Calculated properties

Within r2SCAN, F6 Li2 Rb3 (Fmmm) is found to have a Drude plasma energy ħΩ_p of 1.45 eV, a v_F,rms of 1.85 ×10⁵ m/s, a resistivity–mean free path product (ρλ) of 49.1 ×10⁻¹⁶ Ω m², a minimum plasma energy ħω_p of 0.05 eV, a largest principal value of ω_p of 2.49 eV and a ρ × λ (best axis) of 17.0 ×10⁻¹⁶ Ω m². Ga5Al (P21/m) was studied in r2SCAN, where its Drude plasma energy ħΩ_p equals 9.00 eV, its v_F,rms equals 13.4 ×10⁵ m/s, its resistivity–mean free path product (ρλ) equals 8.61 ×10⁻¹⁶ Ω m², its minimum plasma energy ħω_p equals 8.30 eV, its largest principal value of ω_p equals 10.15 eV and its ρ × λ (best axis) equals 7.07 ×10⁻¹⁶ Ω m².